First-principles data

With GGA-PBE, we obtain for the (110) surface of K2MgMnF6 (C2/m) (6.2 Å film) an ionization potential (IP) of 3.84 eV. As measured, O2Ti (phase not stated) has an ionisation energy of 7.3 eV. Calculations on the (010) surface plane of alpha-PbO2-type O₂Ti (8.1 Å film) with DFT-LDA yield an ionization potential (IP) of 7.47 eV.